r2SCAN predicts that the (111) face of CaF2-type uranium dinitride (d_slab = 18.1 Å) has a theoretical smallest direct gap of 1.048 eV.
HSE06 predicts that the (100) face of Ba2AgSbO6 [I4/m, tetragonal] (d_slab = 5.6 Å) has a theoretical smallest direct gap of 1.477 eV.
LDA predicts that K2CaSn2S4 [C2/m, monoclinic] has a theoretical smallest direct gap of 1.086 eV.
HSE06 predicts that the (11-20) face of SrMg2F6 [P-31m, trigonal] (d_slab = 10.5 Å) has a theoretical smallest direct gap of 8.200 eV.
rVV10 gives ZrTiSnS6 [R3, rhombohedral] a theoretical smallest direct gap of 0.673 eV.
HSE06 gives the (110) face of antifluorite dimagnesium carbide (d_slab = 15.3 Å) a theoretical smallest direct gap of 1.316 eV.
HSE06 predicts that the (11-20) face of Na2ThF6 [P-31m, trigonal] (d_slab = 5.6 Å) has a theoretical smallest direct gap of 8.036 eV.
HSE06 gives the (100) face of strontium peroxide [Cmcm, orthorhombic] (d_slab = 10.3 Å) a theoretical smallest direct gap of 3.997 eV.